Calculated properties

According to LAK + Landauer transport, Ti substituting for Ni at the Σ3 (111)[11̄0] symmetric tilt grain boundary in CsCl-type NiAl (7.04 solute atoms per nm²) (remark: the same calculation in r2SCAN missed its lab check on pure metals' clean boundaries; the solute changed the boundary's structure; may not be converged) has a solute-induced increase in specific grain boundary resistance of 3.17 fΩ m², an areal resistance of 3.89 fΩ m², an average probability of electron reflection of 80.7 % and an areal Landauer conductance of 0.2078 ×10¹⁵ S/m². According to r2SCAN ΔSCF on r2SCAN+rVV10 geometries, a C atom (in C6H14N; bonded to 3 H and C; one of 4 alike) of the adsorbed product of the step SiH3(NiPr2) → SiH3* + NiPr2* on clean (110)-oriented InAs surface (coverage 0.64 per nm²) (remark: not checked against measurements; the product may have lower forms) has a chemical shift ΔEb of the carbon 1s binding energy relative to carbon bonded to 3 hydrogen atoms and to carbon in SiH₃(NiPr₂) vapour of -1.50 eV, a ΔBE_initial-state(C 1s) vs. C bonded to 3 H and C in SiH₃(NiPr₂)(g) of -0.06 eV and a final-state contribution to the C 1s core-level shift relative to C bonded to 3 H and C in gas-phase SiH₃(NiPr₂) of -1.44 eV. According to r2SCAN with a full core hole, the mean spectrum of 8 random O atoms in amorphous In-Ga-Zn-O (In:Ga:Zn = 1:1:2) (defect-free, quenched sample 7, 1 eV broadening, energy scale calibrated to ZnO's measured peak) (remark: such values missed their lab check; a learned potential made the glass) has a rising-edge energy at 0.25 Mb in the O K-edge absorption spectrum of 532.03 eV, an O K-edge XAS centroid (528–548 eV) of 538.68 eV, an O K-edge XAS peak position (1st of 2 peaks) of 534.5 eV and a position of the 2nd of 2 oxygen K-edge absorption peaks of 537.9 eV. At the r2SCAN meta-GGA level, interstitial O near the interface of SiO2 on the polar faces of 4H-SiC (3.9 Å into the amorphous SiO2 from interface 2, the C face, (000-1), of 4H-SiC against SiO2, bonded to 2 Si at charge 0, bonded to 2 Si at charge -2) (remark: one site in one model; one charge is only metastable; its rebonding leaves an atom further out short of a bond; the defect moves or rebonds away from this site; the same calculation in HSE06 missed its lab check) shows a (0/-1) charge transition level above the VBM of 4H-SiC of -0.03 eV. At the HSE06 hybrid DFT level, P_{Si} in zirconium silicate (ZrSiO₄) (space group I4₁/amd, No. 141) (charge 0, spin 1/2, about Cs symmetry, nucleus: Si with 4 O at 1.61 to 1.63 Å, 3.67 Å from the atom with the most spin, mean of 2 alike) (remark: this charge is never the stable one; the isotropic part lacks core polarization) shows an eigenvalue of A(²⁹Si) closest to zero of 0.14 MHz, a ²⁹Si A-tensor principal component of second-largest magnitude of 0.90 MHz and a silicon-29 hyperfine interaction along the principal axis of strongest coupling of -1.23 MHz. According to transition-state theory with Eckart tunneling on r2SCAN-D4//ωB97X-D3(BJ), the gas-phase protolysis MoHCp(CO)3 + HI → MoHI(CO)3 + CpH (remark: the same calculation in ωB97M-V missed its lab check on rates) has a log10 k at 100 °C (high-pressure limit, k in cm³ molecule⁻¹ s⁻¹) of -31.5, a log10 k at 200 °C (high-pressure limit, k in cm³ molecule⁻¹ s⁻¹) of -27.7, a log10 k at 300 °C (high-pressure limit, k in cm³ molecule⁻¹ s⁻¹) of -25.2 and a log10 k at 400 °C (high-pressure limit, k in cm³ molecule⁻¹ s⁻¹) of -23.5. At the PBEsol on HSE06 geometries level, Al on In's site next to Mg on In's site in bixbyite In2O3 (space group Ia-3) (charge 0, spin 1/2, on the In site with 6 O at a mean 2.18 Å and the In site with 6 O at a mean 2.19 Å, about C1 symmetry, nucleus: Al with 6 O at 1.92 to 2.02 Å, part of the defect, 1.97 Å from the atom with the most spin) (remark: a lower, rearranged state exists) shows a ²⁷Al quadrupolar coupling constant of 4.50 MHz and a ∫(ρ↑ − ρ↓) dV over the atom's Voronoi cell of -0.007 electrons. According to DD-RSH-CAM, Nb_{Y} in cubic yttrium oxide (space group Ia3̄, No. 206) (on the 8a site with 6 O neighbours at a mean 2.28 Å) (remark: this charge state isn't settled) has a d_min(Nb–O), q = -3 of 2.27 Å and a displacement of Nb from the lattice site in charge state -3 of 0.22 Å. At the r2SCAN+rVV10 level, a shorted capacitor of tetragonal (P4mm) PbTiO₃ (001) on SrO-ended SrRuO₃(001) and under Al(001) (17 cation planes thick, ending in TiO2, cubic perovskite SrRuO3 and fcc Al strained to fit the film, abrupt single-domain model, polarized away from the top interface, reached by spontaneous reversal from the opposite polarity) (remark: not checked against measurements; an electrode reconstructed) shows an out-of-plane strain at the film center relative to bulk with the same in-plane lattice parameters of -0.8 %. At the HISS level, interstitial O near the interface of amorphous HfO2 on amorphous In2O3 (0.0 Å into the amorphous HfO2 from interface 1, bonded to 1 Hf + 2 O at charge +2, bonded to 2 Hf + 1 In at charge -2, Fermi level at the VBM of amorphous In2O3, against O2 molecules) (remark: one site in one model; not converged with the cell's size; not checked against measurements) shows an E_form(q = +2) of -2.18 eV and an E_form(q = -1) of 3.51 eV. According to HSE06+D3(BJ)//r2SCAN+rVV10, a single Zn adatom on Si(111), with one F on each top Si atom (remark: the same calculation in r2SCAN+rVV10 missed its lab check on metal adatoms; an idealized termination) has an adsorption energy relative to the free atom (negative = bound) of -0.189 eV. At the HSE06 hybrid DFT level, Hᵢ in boron nitride (BN) (space group F4̄3m, No. 216) (net spin 1 μB at charge 0 and 0 μB at charge -1, in a metastable form at charge 0) (remark: such energies were too low in their lab check) shows a vertical emission energy for radiative capture of an electron by the defect in charge state 0 of 0.89 eV, a vertical absorption energy for exciting an electron from the defect at charge -1 to the conduction band of 3.82 eV, a photon energy of vertical emission on hole capture at charge -1, if radiative of 1.97 eV and a vertical optical transition energy for hole ionization at q = 0 of 4.89 eV. At the ωB97M-V//ωB97X-D3(BJ) level, gaseous V(NtBu)I3 (name: (tert-butylimido)triiodovanadium) (remark: not checked against measurements; includes a large, rough spin-orbit shift) shows a vertical ionization energy of 8.81 eV. At the LAK ΔSCF on r2SCAN geometries level, amorphous In-Ga-Zn-O (In:Ga:Zn = 2:1:2) (defect-free) (remark: such values missed their lab check; a learned potential made the glass) shows a Δ⟨BE(O 1s) − BE(In 3d)⟩ vs crystalline In₂O₃, max over 7 quenched samples of 0.13 eV, a spread (1 SD) of the change in the mean O 1s − In 3d core-level binding energy separation among 7 quenched structures of 0.05 eV, a Δ⟨BE(O 1s) − BE(Zn 2p)⟩ vs crystalline ZnO, mean of 7 quenched samples of -0.40 eV, a shift of the mean BE(O 1s) − BE(Zn 2p) versus crystalline ZnO, minimum over 7 quenched samples of -0.48 eV, a Δ⟨BE(O 1s) − BE(Zn 2p)⟩ vs crystalline ZnO, max over 7 quenched samples of -0.29 eV and a spread (1 SD) of the change in the mean O 1s − Zn 2p core-level binding energy separation among 7 quenched structures of 0.06 eV. At the RPBE on r2SCAN geometries level, dissolved Na in Al (space group Fm-3m) (remark: the same calculation in r2SCAN missed its lab check on differences between solutes) shows an equilibrium activation enthalpy of vacancy-assisted diffusion, with its most stable site as the zero of energy of 1.04 eV. According to r2SCAN+rVV10, the band of the antisymmetric N-H stretch of weakly hydrogen-bonded NH2 bonded to Ga (2 modes per cell) at the reacting site before the step N-H* + SiMe3(NMe2) → N-SiMe3* + HNMe2 on GaN(10-10), with one NH2 on each top Ga and one H on each top N (1.0 nm² cell) has a harmonic vibrational frequency (intensity-weighted average) of 3513 1/cm and a harmonic frequency with H replaced by D of 2582 1/cm. At the RPBE on r2SCAN geometries level, Cd migration by the vacancy mechanism in RuAl (space group Pm-3m) (on Ru's site, paired with a vacancy of Ru) (remark: not checked against measurements; an upper bound; activation energies built on it missed their lab check) shows a migration barrier in all three dimensions of 2.23 eV and an energy of the highest solute–vacancy exchange transition state above the lowest-energy solute–vacancy pair of 1.52 eV. At the optB88-vdW//rev-vdW-DF2 level, the reaction SiH₂I₂* → SiHI₂* + H* on Si-terminated TaSi₂(101̄2) precovered with 7.9 CH₃ per nm² (1.53 nm² cell) (remark: the same calculation in rev-vdW-DF2 missed its lab check on clean surfaces' barriers; the surface itself rearranges; an adsorbed state may be short-lived; it may split as it lands; the layer has a lower arrangement that the search missed; the saddle is mainly another motion than the bond's breaking) shows an activation barrier relative to the adsorbed reactant of 0.71 eV. According to ωB97M-V/C-PCM//B3LYP-D4, F⁻-induced Si-Ge bond rupture with NH₄⁺ present in the SiH₃-GeH₃ cluster model of SiGe in aqueous media (3 further explicit waters, etchant at 1 mol/L, its parts already together, associative path) (remark: this method missed its lab check; the change with temperature is unreliable; ωB97M-V's barriers for Ge and SiGe are far above those from measured etch rates) has a log10 of the reaction rate per bond in 1/s from the Eyring equation at 80 °C with the preassociated etchant complex at 1 M of 1.6. At the ωB97X-D3(BJ) level, a reaction intermediate of ReF₆ + AlCl₃ → ReClF₅ + AlCl₂F (ligand exchange, gas phase) (doublet, with both the old and the new bonds) shows a S − S(separated reactants) at 298 K and 1 bar of -165.6 J/(mol K), a net Hirshfeld charge on the first reactant moiety of -0.03 e and a Nα − Nβ on the first reactant fragment of 0.99. At the RPBE on rescaled r2SCAN geometries level, an additional O atom in a-NbN (mean over cells, most stable site half filled in equilibrium with ideal triplet O2 gas) (remark: not checked against measurements; a most stable site has a host atom moved to another place, and a lower one may have been missed; a cell of the glass isn't fully settled; a learned potential made the glass) shows a decimal logarithm of the gas-phase pressure in bar at 25 °C of -104.1, a decimal logarithm of the gas-phase pressure in bar at 100 °C of -81.3 and a decimal logarithm of the gas-phase pressure in bar at 400 °C of -41.0. At the r2SCAN+rVV10//rev-vdW-DF2 level, the surface reaction MoOCl_ad → MoO_ad + Cl_ad on Si-terminated Mo₃Si(110) in the presence of 11.8 coadsorbed O per nm² (1.35 nm² cell) (remark: the same calculation in rev-vdW-DF2 missed its lab check on clean surfaces' barriers; the surface itself rearranges; the layer rearranges into a higher form than its reference, and a lower one may exist; the layer has a lower arrangement that the search missed; the barrier may be too high, as the path starts above the reactants' lowest state) shows an activation barrier relative to the adsorbed reactant of 1.74 eV. According to r2SCAN meta-GGA, vacancy-assisted antimony migration in dinickel silicide (Ni₂Si) (space group Pnma, No. 62) (starting from Sb on Ni's site and a vacancy of Ni, whose lowest pair has Sb moved to Si's site, axes b < a < c) has a Bader charge of Sb in the lowest-energy configuration of 0.36 e, a μ(Sb) in the lowest-energy state of 0 μB, a relaxation volume Ω_rel of the lowest-energy state of 9.4 Å^3, a shortest Sb–Ni interatomic distance in the most stable configuration of 2.37 Å and a shortest Sb–Si interatomic distance in the most stable configuration of 2.74 Å. At the r2SCAN+rVV10 level, the reaction 1/2 Br2(g) → Br(surface) on initially bare Pd(111), after adsorbing 5.1 Br per nm² (0.79 nm² cell) (remark: this method missed its lab check; its electronic state is in doubt; r2SCAN+rVV10's magnetism here may be an artefact) shows an integral reaction energy at this coverage, averaged from zero coverage of -2.08 eV and an average reaction energy from 3.8 per nm² to this coverage of -1.95 eV.